CaBe2Ge2-type Ni₂LaAs₂ was studied in DFT-r2SCAN, where its bulk modulus equals 124 GPa.